{"compound": "InGaZnO4 (amorphous, quench rate = 270 K/ps)", "system": "O atom (bonded to 1 In, 2 Ga and 1 Zn; 3.98 Å from the defect) at interstitial H (charge -1; as a hydroxyl; nearest metals Ga at 2.3 Å, Ga at 2.8 Å, In at 3.3 Å, In at 3.3 Å and In at 3.6 Å)", "method": "r²SCAN", "remark": "such values missed their lab check; a learned potential made the glass; metals trap two of the electrons, and in HSE06 such forms are almost never as stable as charge +1", "quadrupole coupling C_Q of ¹⁷O [MHz]": -1.80, "field-gradient asymmetry η": 0.76}
{"compound": "a-InGaZnO (In:Ga:Zn = 1:3:2)", "system": "O atom (bonded to 2 Ga and 1 Zn; 3.31 Å from the defect) at an O vacancy holding one H (charge -1; as H on metal; the missing O was bonded to 1 In, 1 Ga and 1 Zn; nearest metals Zn at 1.5 Å, Ga at 1.6 Å, In at 2.4 Å, Ga at 3.1 Å and Zn at 3.3 Å)", "method": "r²SCAN", "remark": "such values missed their lab check; a learned potential made the glass; the structure isn't a minimum in HSE06; metals trap two of the electrons, and in HSE06 such forms are almost never as stable as charge +1", "quadrupole coupling C_Q of ¹⁷O [MHz]": 5.18, "field-gradient asymmetry η": 0.45}
{"compound": "amorphous In-Ga oxide (In:Ga = 1:1)", "system": "O atom (bonded to 1 In and 2 Ga at 1.82 to 2.16 Å) (the lower in coupling of 2 such), defect-free, quenched sample 1", "method": "LAK on r2SCAN geometries", "remark": "such values missed their lab check; a learned potential made the glass", "quadrupole coupling C_Q of ¹⁷O [MHz]": 4.44}
{"compound": "a-InGaZnO (In:Ga:Zn = 3:1:2)", "system": "O atom (bonded to 2 Ga and 1 Zn; to 1 In and 2 Ga without the defect; 2.98 Å from the defect) at an O vacancy holding one H (charge -1; as H on metal; the missing O was bonded to 1 In, 1 Ga and 2 Zn; nearest metals Zn at 1.9 Å, Ga at 1.9 Å, Zn at 2.4 Å, In at 3.2 Å and Ga at 3.4 Å)", "method": "HSE06 on r2SCAN geometries", "remark": "such values missed their lab check; a learned potential made the glass; it may ionize in a larger cell; metals trap two of the electrons, and in HSE06 such forms are almost never as stable as charge +1", "quadrupole coupling C_Q of ¹⁷O [MHz]": 5.41}
{"compound": "amorphous In-Zn oxide (In:Zn = 1:1)", "system": "O atom (bonded to 2 In and 1 Zn; 3.37 Å from the defect) at an O vacancy holding one H (charge -1; as H on metal; the missing O was bonded to 3 In and 1 Zn; nearest metals In at 1.7 Å, In at 2.3 Å, In at 2.5 Å, In at 2.5 Å and Zn at 3.5 Å)", "method": "HSE06 on r2SCAN geometries", "remark": "such values missed their lab check; a learned potential made the glass; it may ionize in a larger cell; metals trap two of the electrons, and in HSE06 such forms are almost never as stable as charge +1", "quadrupole coupling C_Q of ¹⁷O [MHz]": 4.19}
{"compound": "amorphous In-Ga-Zn oxide (In:Ga:Zn = 2:1:3)", "system": "O atom (bonded to 1 In, 1 Ga and 2 Zn at 1.90 to 2.19 Å), defect-free, quenched sample 2", "method": "r2SCAN with semicore states", "remark": "such values missed their lab check; a learned potential made the glass", "quadrupole coupling C_Q of ¹⁷O [MHz]": -3.00}
{"compound": "a-InGaZnO (In:Ga:Zn = 2:1:1)", "system": "O atom (bonded to 3 In and 1 Zn; 2.63 Å from the defect) at interstitial H (charge -1; as a hydroxyl; nearest metals Zn at 2.3 Å, In at 2.6 Å, In at 2.7 Å, In at 3.0 Å and In at 3.0 Å)", "method": "r²SCAN", "remark": "such values missed their lab check; a learned potential made the glass; it may ionize in a larger cell; metals trap two of the electrons, and in HSE06 such forms are almost never as stable as charge +1", "quadrupole coupling C_Q of ¹⁷O [MHz]": -2.03, "field-gradient asymmetry η": 0.38}
{"compound": "a-InGaZnO (In:Ga:Zn = 1:1:2)", "system": "O atom (bonded to 2 Ga; to 1 In and 2 Ga without the defect; 3.54 Å from the defect) at an O vacancy (charge 0; the missing O was bonded to 2 In and 2 Zn; nearest metals Zn at 1.7 Å, In at 2.2 Å, In at 2.6 Å, Zn at 3.0 Å and Ga at 3.1 Å)", "method": "HSE06 on r2SCAN geometries", "remark": "such values missed their lab check; a learned potential made the glass", "quadrupole coupling C_Q of ¹⁷O [MHz]": -4.59}
{"compound": "a-InGaZnO (In:Ga:Zn = 4:2:3)", "system": "O atom (of a hydroxyl; neighbours In at 2.22 Å (which has 6 O), In at 2.29 Å (6 O), In at 2.36 Å (7 O); H at 0.971 Å; 0.97 Å from the defect) at interstitial H (charge +1; as a hydroxyl; nearest metals In at 2.7 Å, Ga at 2.7 Å, In at 2.8 Å, In at 2.8 Å and Ga at 3.2 Å)", "method": "r²SCAN", "remark": "such values missed their lab check; a learned potential made the glass", "quadrupole coupling C_Q of ¹⁷O [MHz]": -6.70, "field-gradient asymmetry η": 0.18}
{"compound": "amorphous InGaO_x (In/Ga = 1/5)", "system": "O atom (bonded to 1 In and 2 Ga; 1.58 Å from the defect) at interstitial H (charge -1; as a hydroxyl; nearest metals Ga at 2.3 Å, Ga at 2.4 Å, In at 2.6 Å, Ga at 2.8 Å and Ga at 3.0 Å)", "method": "LAK on r2SCAN geometries", "remark": "such values missed their lab check; a learned potential made the glass; metals trap two of the electrons, and in HSE06 such forms are almost never as stable as charge +1", "quadrupole coupling C_Q of ¹⁷O [MHz]": 3.23}
{"compound": "amorphous InGaO_x (In/Ga = 3/1)", "system": "O atom (bonded to 2 In and 1 Ga at 1.83 to 2.19 Å), defect-free, melt-quenched sample 1", "method": "LAK on r2SCAN geometries", "remark": "such values missed their lab check; a learned potential made the glass", "quadrupole coupling C_Q of ¹⁷O [MHz]": 4.61}
{"compound": "amorphous GaZnO_x (Ga/Zn = 1/1)", "system": "O atom (bonded to 2 Ga and 1 Zn; 3.25 Å from the defect) at an O vacancy (charge 0; the missing O was bonded to 1 Ga and 3 Zn; nearest metals Ga at 1.6 Å, Zn at 1.8 Å, Zn at 2.5 Å, Zn at 2.7 Å and Ga at 3.6 Å)", "method": "LAK on r2SCAN geometries", "remark": "such values missed their lab check; a learned potential made the glass; the sign means little, as η is near 1", "quadrupole coupling C_Q of ¹⁷O [MHz]": -4.31}
{"compound": "a-InGaZnO (In:Ga:Zn = 2:2:1)", "system": "O atom (bonded to 2 In and 1 Zn at 1.89 to 2.05 Å), defect-free, melt-quenched sample 2", "method": "r²SCAN", "remark": "such values missed their lab check; a learned potential made the glass", "quadrupole coupling C_Q of ¹⁷O [MHz]": 4.83, "field-gradient asymmetry η": 0.30}